Calculated properties

transition-state theory on ωB97M-V//r²SCAN+rVV10 gives the reaction O-H* + ZrCl4 → O-ZrCl3* + HCl at a full inhibitor layer of (dimethylamino)trimethylsilane (bound by SiMe3(NMe2) + H* → SiC3H9* + C2H7N; 2.8 per nm²) on a-SiO2 (4.1 OH/nm²) (10 Pa gas pressure, 1.45 nm² cell) (remark: not checked against measurements; one patch of a glass that a learned potential made; the slab has a lower form; with estimated vibrations) an Ea(from adsorbed state, 250 °C) in the Arrhenius rate law of 0.94 eV, a log10 of the surface reaction rate constant relative to the adsorbed state, k in s⁻¹, T = 250 °C of 2.0, a log10 of the reverse rate constant in s⁻¹ at 250 °C of 9.7 and a log10 of the reactive uptake coefficient at 250 °C of -9.2.
r²SCAN+rVV10 gives wurtzite AlN with Lu on 8.33% of the cation sites ((0001) film at +1% biaxial strain, one quasi-random Al44Lu4N48 cell, uniform polarization reversal through the layered hexagonal structure) a saddle-point volume per cation site of 19.45 Å3, a c/a ratio at the transition state of 1.387 and a calculated E_gap (at the transition state) of 3.31 eV.
ωB97M-V//ωB97X-D3(BJ) gives anion dissociation (CCl3I⁻ → CCl2I + Cl⁻, gas phase) (remark: not checked against measurements) a ΔE_diss(0 K) of 1.04 eV.
DFT-r2SCAN gives an a-HfO2 dielectric layer contacted on both sides by Ti3AlC(001) (IF2) (remark: one small model of the interface; the same calculation in HSE06 failed its lab check on electron barriers) a hole barrier height from the Fermi level to the oxide VBM of 3.84 eV.
PBE0-D3(BJ)//ωB97X-D3(BJ) gives the gas-phase dissociation MoMe → Mo + CH3 (remark: not checked against measurements) a ΔE_diss(0 K) of 2.04 eV.
LAK on r²SCAN geometries predicts that an O atom (bonded to 2 In and 2 Zn at 1.95 to 2.22 Å) in non-crystalline In–Ga–Zn oxide with [In]:[Ga]:[Zn] = 3:1:2 (quenched structure 6, no defects) (remark: such values missed their lab check; a learned potential made the glass; the sign means little, as η is near 1) has a C_Q (e²qQ/h) of ¹⁷O of -1.49 MHz.
LAK on r²SCAN geometries predicts that a Ga atom (bonded to 4 O; to 5 O without the defect; 1.77 Å from the defect) at an O vacancy (charge 0; the missing O was bonded to 1 In, 1 Ga and 2 Zn; nearest metals In at 1.5 Å, Ga at 1.8 Å, Zn at 2.2 Å, Zn at 2.7 Å and Ga at 3.5 Å) in melt-quenched amorphous InGaZnO4 (quench rate 3 K/ps) (remark: such values missed their lab check; a learned potential made the glass; includes a lasting rearrangement of the glass) has a ⁷¹Ga quadrupolar coupling constant C_Q of 10.9 MHz.
ωB97M-V//ωB97X-D3(BJ) gives the gas-phase protolysis Mo(CH2CHCH2)Cp(CO)2 + CH3OH → Mo(CH3O)Cp(CO)2 + CH3CHCH2 a transmission coefficient κ (Eckart tunneling, highest TS, 100 °C) of 2.9, a transmission coefficient κ (Eckart tunneling, highest TS, 200 °C) of 1.9, a transmission coefficient κ (Eckart tunneling, highest TS, 300 °C) of 1.5 and a transmission coefficient κ (Eckart tunneling, highest TS, 400 °C) of 1.4.
DD-RSH-CAM gives Sb substituting for Nb in ferroelectric lithium niobate (remark: this charge state isn't settled) a minimum Sb–O interatomic distance in charge state +4 of 1.88 Å, a Sb off-site displacement, q = +4 of 0.22 Å, a minimum Sb–O interatomic distance in charge state +3 of 1.88 Å, a Sb off-site displacement, q = +3 of 0.17 Å, a minimum Sb–O interatomic distance in charge state 0 of 1.93 Å and a Sb off-site displacement, q = 0 of 0.10 Å.
r²SCAN+rVV10 predicts that polar orthorhombic (Pca21) ZrO2 with Ti on 9.38% of the cation sites (zero pressure, one Zr29Ti3O64 SQS) (remark: not checked against measurements) has a BH of 162 GPa and a Hill shear modulus, GH of 98 GPa.
HISS predicts that an O vacancy near the interface of amorphous Al2O3 on amorphous InGa3Zn2O8 (0.3 Å into the amorphous InGa3Zn2O8 from interface 1) (remark: one site in one model; a metastable level in HSE06; the same calculation in HSE06 missed its lab check) has a (+1/0) charge transition level above the a-InGa3Zn2O8 VBM of 2.69 eV.
r²SCAN+rVV10 gives the 16-formula-unit brookite TiO2 cell containing 2 Nd in place of Ti and 1 vacant O site (most stable configuration found, fully relaxed cell, P1 symmetry) (remark: not checked against measurements; the brookite cell is partly reconstructed; the brookite cell's phonons weren't tested) an average bond length at the Ti sites of 1.929 Å, an effective co-ordination number of titanium of 5.3, an average bond length at the Nd sites of 2.369 Å and an effective co-ordination number of neodymium of 6.5.
RPBE gives Al3Sc (L12, Cu3Au structure type), Σ5 (310)[001] symmetric tilt GB, W on Sc site (one impurity atom per 1.06 nm²) (remark: not checked against measurements) an E_seg at the most stable segregation site, relative to a substitutional site in bulk Al3Sc (negative if bound) of -0.71 eV.
r²SCAN-D4/SMD//B3LYP-D4 with 12 explicit outer waters predicts that the aqueous half-reaction [RuF2(H2O)4]⁺ + e⁻ ⇌ [RuF2(H2O)4] (remark: the method's mean absolute error on like measurements is 0.30 V) has a standard half-cell reduction potential versus SHE of -0.62 V.
PBEsol (partly with r²SCAN force constants) + T-matrix and Boltzmann transport predicts that Ni on a lattice site in cubic C (carbon) [Fd-3m] (1 × 10^20 defects per cm^3, each with charge -1 and 3 unpaired electrons, no phonon scattering by free carriers) (remark: the same calculation in r2SCAN missed its lab check on dopants that give free carriers; leaves out scattering by the defect's spin or reorientation; from a small supercell, whose images affect the defect strongly) has an average defect scattering rate of 4 THz phonons from the force-constant difference alone of 0.16 ns⁻¹, an average defect scattering rate of 6 THz phonons from the force-constant difference alone of 0.87 ns⁻¹, an average defect scattering rate of 8 THz phonons from the force-constant difference alone of 3.2 ns⁻¹, an average defect scattering rate of 12 THz phonons from the force-constant difference alone of 47 ns⁻¹, an average defect scattering rate of 16 THz phonons from the force-constant difference alone of 160 ns⁻¹ and an average defect scattering rate of 24 THz phonons from the force-constant difference alone of 84 ns⁻¹.
LDA on r²SCAN+rVV10 geometries gives a shorted capacitor of polar (Pca21) Hf0.5Zr0.5O2 (001) between Ti-ended TiN(111) electrodes (8 cation planes thick, ordered alloy, rock-salt TiN strained to fit the film, abrupt single-domain model, polarization counted from cubic fluorite, with Ti in place of all the outermost cations at its top interface, polarized toward the top interface) (remark: not checked against measurements; sensitive to spin; the film became distorted at an interface; the reference film became distorted at an interface) a top-contact Schottky barrier for electrons minus that of the stoichiometric contact of 0.15 eV.